Simulation summary

amorphous 1:4:1 indium-gallium-zinc oxide, metal atom (of those within 4 Å) whose 1s level changes most at an O vacancy (charge +2)
functional: LAK ΔSCF on r2SCAN geometries
remark: not checked against measurements; a learned potential made the glass; some sites include a lasting rearrangement of the glass
scatter (1σ) of the core-level In 3d binding-energy shift (over 5 sites where that is In): 0.31 eV

amorphous indium zinc oxide with an atomic In:Zn ratio of 1:3, metal with a share of the trapped electrons at interstitial H (charge -1; with two electrons trapped on metals)
functional: LAK ΔSCF on r2SCAN geometries
remark: not checked against measurements; a learned potential made the glass; most sites may ionize in a larger cell; most sites include a lasting rearrangement of the glass; most sites are probably less stable than at charge +1
scatter (1σ) of the core-level In 3d binding-energy shift (over 25 sites where that is In): 0.20 eV

amorphous In-Ga-Zn oxide (In:Ga:Zn = 5:1:6), metal atom (of those within 4 Å) whose 1s level changes most at an O vacancy (charge +2)
functional: r2SCAN ΔSCF
remark: not checked against measurements; a learned potential made the glass; some sites aren't minima in HSE06; some sites include a lasting rearrangement of the glass
scatter (1σ) of the core-level In 3d binding-energy shift (over 14 sites where that is In): 0.22 eV

amorphous indium zinc oxide with an atomic In:Zn ratio of 2:1, metal atom (of those within 4 Å) whose 1s level changes most at interstitial H (charge +1)
functional: HSE06 ΔSCF on r2SCAN geometries
remark: not checked against measurements; a learned potential made the glass; some sites include a lasting rearrangement of the glass
scatter (1σ) of the core-level In 3d binding-energy shift (over 18 sites where that is In): 0.22 eV

amorphous In-Ga-Zn oxide (In:Ga:Zn = 2:1:2), metal with a share of the trapped electrons at interstitial H (charge -1; with two electrons trapped on metals)
functional: HSE06 ΔSCF on r2SCAN geometries
remark: not checked against measurements; a learned potential made the glass; most sites may ionize in a larger cell; some sites aren't minima in HSE06; most sites include a lasting rearrangement of the glass; most sites are probably less stable than at charge +1
scatter (1σ) of the core-level In 3d binding-energy shift (over 34 sites where that is In): 0.27 eV

amorphous 2:1:3 indium-gallium-zinc oxide, metal with a share of the trapped electrons at interstitial H (charge -1; with two electrons trapped on metals)
functional: HSE06 ΔSCF on r2SCAN geometries
remark: not checked against measurements; a learned potential made the glass; some sites may ionize in a larger cell; some sites aren't minima in HSE06; most sites include a lasting rearrangement of the glass; most sites are probably less stable than at charge +1
scatter (1σ) of the core-level In 3d binding-energy shift (over 29 sites where that is In): 0.37 eV